Within PBE, orthorhombic MgSiN2 in Pna21 (+0.5% biaxial strain in the (010) plane) is found to have an electron band mass of 0.35 m_0.
Within PBEsol, Hf3CN2 in P-3m1 (-0.8% equibiaxial strain in (0001)) is found to have an electronic DOS in a window of about ±0.2 eV centered on the Fermi energy of 0.269 states/eV per atom.